formula	system	theory	remark	ICOHP(S-Y), mean for added S bonded to 3 Y [eV]	avg. S-Y bond order from ICOBI, added S on 3 Y
(111) surface of bixbyite Y2O3, initially bare, after O→S exchange of 4.6 per square nanometre	1.94 nm² surface cell	r2SCAN+rVV10	a rebuilt layer, which a real surface needn't reach; from a provisional projection	-3.60	0.64